Computed values

- AgZn₁₁Ga₁₇ (Cm): DFT (r2SCAN) theoretical band gap 0.0 eV
- C₁₄H₁₂CdN₈S₂ (C2/c): r2SCAN+rVV10 electron mass (along c) 2.1 m_e
- Pd6PtAl (P4/mmm): DFT (r2SCAN) states at the Fermi level per eV per atom of its element (Pd 4d) 1.18, states at the Fermi level per eV per atom of its element (Pt 5d) 1.55, states at the Fermi level per eV per atom of its element (Al 3p) 0.18
- Ca₂Ir₃PtSi₄ (P4̄m2): DFT (r2SCAN) absorption of a small sphere in water (400 to 700 nm) 22 μm²/μm³, absorption of a small sphere in water (700 to 1350 nm) 4.6 μm²/μm³
- KCdAsCl₆ (P312): r2SCAN+rVV10 shifted to the HSE06 gap onset of direct absorption at 1 per μm 4.42 eV, theoretical onset above band gap 0.03 eV, onset of direct absorption at 10 per μm 4.51 eV, direct absorption at 589 nm 0.00 per μm, efficiency of an ideal solar cell 0.5 μm thick by direct absorption 0.0 %
- Hf₃Pt₄Bi₄ (I4̄2m): DFT (r2SCAN) mean electron effective mass 0.24 m_e
- Ta14NbIr (Cmmm): DFT (r2SCAN) theoretical band gap with spin-orbit coupling 0.00 eV
- Ti₃CuZn₁₂ (P4/mmm): DFT (r2SCAN) theoretical band gap 0.0 eV
- Sr₂PdTiO₆ (I4/m): DFT (r2SCAN) density 5.90 g/cm³
- CsPdF₃ (Pm3̄m): DFT (r2SCAN) net magnetic moment 0.0 μB/atom
- Rb₂MgHF₃ (Immm): DFT (r2SCAN) volume 16 Å³/atom
- Ca₃In₂Sb₄ (Pnnm): r2SCAN+SOC valence spin splitting 0.00 meV, valence spin splitting coefficient α 0.00 eV Å, conduction spin splitting 0.00 meV, conduction spin splitting coefficient α 0.00 eV Å
- RbY(SO₄)₂ (P2/c): DFT (r2SCAN) mean electron effective mass 9.90 m_e
- PtCu₁₄Au (Amm2): DFT (r2SCAN) mean Bader basin volume (Pt) 17.1 Å³, mean Bader basin volume (Cu) 11.5 Å³, mean Bader basin volume (Au) 16.8 Å³
- NaYb₂OsO₆ (Pmn2₁): DFT (r2SCAN) electrons per atom (filled shells, O 2p) 4.9, band centre from the valence band top (filled shells, O 2p) -3.60 eV
- NaSr₂AcF₈ (Pmmm): DFT (r2SCAN) r2SCAN gap without the coupling 6.50 eV
- Co₂FePaO₆ (R3): r2SCAN+U sizes of spin moments (with spin-orbit coupling, Co) 2.54 μB, sizes of spin moments (with spin-orbit coupling, Fe) 3.99 μB, net spin moment (with spin-orbit coupling) 4.99 μB per formula unit
- Y₅Au₄Ga (P4/mmm): DFT (r2SCAN) width of hyperbolic range 0.00 eV, mean interband ε2 from 800 to 2500 nm 37
- Sr₃YCoO₆ (R3̄c): r2SCAN+U mean Bader charge (Sr) 1.58 e, mean Bader charge (Y) 2.10 e, mean Bader charge (Co) 1.39 e, mean Bader charge (O) -1.37 e
- SrLaAuSe₃ (Cmcm): r2SCAN+rVV10 mean electron effective mass 0.25 m_e
- MnPt8Al2 (C2/m): DFT (r2SCAN) mean Bader charge (Mn) 1.10 e, mean Bader charge (Pt) -0.70 e, mean Bader charge (Al) 2.23 e
- (NH₄)₂ReI₆ (P4/mnc): r2SCAN+rVV10 shifted to the HSE06 gap refractive index at long wavelengths 2.25, electronic permittivity 5.05, refractive index at 589 nm 2.59, birefringence at long wavelengths 0.041, birefringence at 589 nm 0.139, onset of direct absorption at 1 per μm 2.25 eV
- Y4Ir7Sn6 (Im-3m): DFT (r2SCAN) electrons per atom (filled shells, Sn 5p) 2.8, band centre from the Fermi level (filled shells, Sn 5p) -3.45 eV
- Sc5In2Te2 (Cmce): DFT (r2SCAN) magnetisation 0.16 T, spin polarisation at Fermi level 96 %
- FeB4O7 (P21/m): r2SCAN+U mean spins with what they induce (Fe) 4 μB
- Y₂BiWO₈ (Cmmm): DFT (r2SCAN) volume 14 Å³/atom
- ScVO₄ (P2/c): DFT (r2SCAN) elastic constant (C44) 46.4 GPa, elastic constant (C55) 81.7 GPa, elastic constant (C66) 26.8 GPa, elastic constant (C15) 14.4 GPa, elastic constant (C25) -36.9 GPa, elastic constant (C35) -12.6 GPa
- ScBr₂Cl (C2/m): r2SCAN+rVV10 electron mass within layers 2.2 m_e, electron density of states mass 3.8 m_e, effective density of conduction states at 300 K 1.8e+20 per cm³, distance to the next conduction band 0.00 eV, hole mass 1.3 m_e, hole mass within layers 1.5 m_e
- Li₄AlRh₃O₈ (R3̄m): DFT (r2SCAN) formation energy -1.8 eV/atom
- LaZn₃In (Cmme): DFT (r2SCAN) field gradient Vzz (La) 6.08 ×10²¹ V/m², field gradient's asymmetry (La) 0.03, quadrupole coupling size (La) 30.3 MHz, highest NQR line (La) 6.49 MHz, field gradient Vzz (In) -10.5 ×10²¹ V/m², field gradient's asymmetry (In) 0.31
- Na₄OsN₃ (Cc): DFT (r2SCAN) hole mass (along b) 7.0 m_e, hole mass (along a) 11 m_e
- C₁₂H₈CuN₁₀ (P2₁/c): r2SCAN+rVV10 hole mass (along c) 34 m_e